DFT results

M-phase (P21/c) ZrO2 (001) film with 6 layers of metal ions and vacuum on both sides, 2 × 1 lateral supercell, no passivation, Al_Zr ×1 and F_O ×1 per 54 Å² cell, dopants in the outermost cation plane / r2SCAN on r2SCAN+rVV10 geometries (remark: the same calculation in r2SCAN+rVV10 missed its lab check) / segregation energy relative to the film center (negative = favorable) -1.644 eV per Al